Computed values

compound	space group	system	method	remark	excess energy per unit surface area vs. the bulk and free H$_2$ molecules [J m-2]
wurtzite SiGe	P63mc	(11-20) surface, 7.9 Å film, hydrogen-capped	PET-OMAD-S (machine-learned potential)	-	0.228
trigonal Ge3 Si2 Sn1	P3m1	(11-20) face, H-capped slab of thickness 4.1 Å	LDA	doubtful: it includes the strain energy of another functional's geometry	0.089
trigonal ordered Sn$_{0.25}$Si$_{0.75}$	P3m1	(11-20) face, H-capped slab of thickness 4.1 Å	PBE	-	0.133
Ge	-	(001) face, H-capped slab of thickness 8.5 Å	SevenNet-l3i5 (machine-learned potential)	-	0.703
4H-SiC	P63mc	(10-10) surface, 8.0 Å film, hydrogen-capped	PET-MAD-S 1.6+D3(BJ) (machine-learned potential)	-	0.290
rhombohedral ordered Si$_{0.5}$Ge$_{0.25}$Sn$_{0.25}$	R3m	(11-20) face, H-capped slab of thickness 4.1 Å	r2SCAN	doubtful: it includes the strain energy of another functional's geometry	0.216
cubic C	Fd-3m	(111) face, H-capped slab of thickness 6.2 Å	LDA	doubtful: it includes the strain energy of another functional's geometry	-1.059
Ge3Si	P3m1	(11-20) surface, 5.9 Å film, hydrogen-capped	PW91	doubtful: it includes the strain energy of another functional's geometry	0.280